{"compound": "rubidium calcium vanadium chloride RbCaVCl6", "space_group": "#149", "system": "Rb(i)[0] defect, supercell size: 27 atoms, reference: pure elements", "method": "DFT-r2SCAN", "remark": "doubtful: the run may have ended in a false, metastable or unconverged electronic or spin state", "energy of formation [eV]": -3.3}
{"compound": "BaH2O7Br2", "space_group": "C2/c", "system": "neutral Br vacancy, 24-atom cell, from the pure elements", "method": "DFT-HSE06", "energy of formation [eV]": 0.9}
{"compound": "ZrTi3C2", "space_group": "P-3m1", "system": "neutral Zr vacancy, 36-atom cell, from the pure elements", "method": "DFT-PBEsol", "energy of formation [eV]": 5.0}
{"compound": "Zr4CO", "space_group": "#30", "system": "O(i)[0] defect, supercell size: 24 atoms, reference: pure elements", "method": "r²SCAN+D3(BJ)", "energy of formation [eV]": -5.7}
{"compound": "Rh-Pt-In compound RhPt5In2", "space_group": "#55", "system": "V(Pt)[0] defect (site 3 of 3), supercell size: 32 atoms, reference: pure elements", "method": "DFT-PBEsol", "energy of formation [eV]": 1.4}
{"compound": "Y-Mn-Co compound YMnCo4", "space_group": "#216", "system": "Co(Y)[0] defect, supercell size: 24 atoms, reference: pure elements", "method": "r²SCAN+rVV10", "energy of formation [eV]": 1.2}
{"compound": "In7P5Sb2", "space_group": "#160", "system": "V(In)[0] defect (site 2 of 7), supercell size: 42 atoms, reference: pure elements", "method": "N12", "remark": "doubtful: it includes the strain energy of another functional's geometry", "energy of formation [eV]": 3.9}
{"compound": "hafnium nickel arsenide HfNi2As2", "space_group": "#164", "system": "Hf(Ni)[0] defect, supercell size: 30 atoms, reference: pure elements", "method": "DFT-r2SCAN", "energy of formation [eV]": 0.0}
{"compound": "CdZn5S4Se2", "space_group": "#6", "system": "S(Se)[0] defect (site 1 of 2), supercell size: 24 atoms, reference: pure elements", "method": "DFT-HSE06", "remark": "doubtful: it includes the strain energy of another functional's geometry", "energy of formation [eV]": -0.1}
{"compound": "Ca2Cu4ZnSi3", "space_group": "P-4m2", "system": "neutral Cu-on-Si antisite (4-fold site), 30-atom cell, from the pure elements", "method": "DFT (LDA)", "remark": "doubtful: it includes the strain energy of another functional's geometry", "energy of formation [eV]": 1.2}
{"compound": "W3VS5Se3", "space_group": "#6", "system": "Vac(W)[0] defect (site 3 of 3), supercell size: 24 atoms, reference: pure elements", "method": "r²SCAN+rVV10+SOC", "remark": "doubtful: it includes the strain energy of another functional's geometry", "energy of formation [eV]": 5.4}
{"compound": "YPt9Ga2", "space_group": "P4/mmm", "system": "neutral Ga vacancy, 24-atom cell, from the pure elements", "method": "DFT-HSE06", "remark": "doubtful: it includes the strain energy of another functional's geometry", "energy of formation [eV]": 3.3}
{"compound": "Sn3Ge2SiN8", "space_group": "Cm", "system": "neutral N vacancy (site 6 of 6), 28-atom cell, from the pure elements", "method": "DFT-HSE06", "remark": "doubtful: it includes the strain energy of another functional's geometry", "energy of formation [eV]": 1.8}
{"compound": "Ni-Ga-Bi compound Ni5GaBi", "space_group": "#123", "system": "Bi(Ni)[0] defect (12-fold site), supercell size: 28 atoms, reference: pure elements", "method": "DFT-r2SCAN", "energy of formation [eV]": 3.6}
{"compound": "calcium copper nickel arsenide Ca3Cu2Ni2As4", "space_group": "#164", "system": "V(Cu)[0] defect, supercell size: 33 atoms, reference: pure elements", "method": "OFR2", "remark": "doubtful: it includes the strain energy of another functional's geometry", "energy of formation [eV]": 0.6}
{"compound": "InGeI3", "space_group": "#63", "system": "V(I)[0] defect (site 2 of 2), supercell size: 30 atoms, reference: pure elements", "method": "PET-OMat-S (machine-learned potential)", "energy of formation [eV]": 1.7}
{"compound": "Hf6GaBi2", "space_group": "P-62m", "system": "neutral Hf vacancy (11-fold site), 27-atom cell, from the pure elements", "method": "OFR2", "remark": "doubtful: it includes the strain energy of another functional's geometry", "energy of formation [eV]": 1.9}
{"compound": "Pb7S2Se2Te3", "space_group": "#2", "system": "Se(Te)[0] defect (site 2 of 2), supercell size: 28 atoms, reference: pure elements", "method": "LAK", "remark": "doubtful: it includes the strain energy of another functional's geometry", "energy of formation [eV]": -0.6}
{"compound": "francium potassium chloride FrKCl2", "space_group": "#166", "system": "K(i)[0] defect, supercell size: 28 atoms, reference: pure elements", "method": "DFT-r2SCAN", "remark": "doubtful", "energy of formation [eV]": 1.9}
{"compound": "K2NaGaI4", "space_group": "P2/m", "system": "neutral Na-on-K antisite (site 1 of 2), 32-atom cell, from the pure elements", "method": "r²SCAN-L", "remark": "doubtful: it includes the strain energy of another functional's geometry", "energy of formation [eV]": 0.5}
{"compound": "In7GaP4As4", "space_group": "Pmm2", "system": "neutral O interstitial, 32-atom cell, from the pure elements", "method": "DFT (LDA)", "remark": "doubtful: it includes the strain energy of another functional's geometry", "energy of formation [eV]": -1.8}
{"compound": "cobalt(III) chloride (CoCl3)", "system": "V(Cl)[0] defect in a sheet, 32-atom simulation cell, Cl-rich chemical potentials", "method": "DFT-r2SCAN", "energy of formation [eV]": 3.9}
{"compound": "zirconium oxide Zr2O", "space_group": "#162", "system": "V(Zr)[0] defect, 27-atom simulation cell, Zr-rich chemical potentials", "method": "DFT-PBEsol", "energy of formation [eV]": 3.2}
{"compound": "Sc-Cu-Al compound ScCu4Al", "space_group": "#216", "system": "Cu(Sc)[0] defect, supercell size: 24 atoms, reference: pure elements", "method": "DFT-HSE06", "remark": "doubtful: it includes the strain energy of another functional's geometry", "energy of formation [eV]": 2.0}